Computed values

## Cs1 O6 Os2 (Fd-3m, No. 227)
r²SCAN+rVV10 results
magnetization M: 0.00 Bohr magnetons per atom

## B11 Ta8 (Cmcm, No. 63)
DFT (r2SCAN) results
magnetization M: 0.00 Bohr magnetons per atom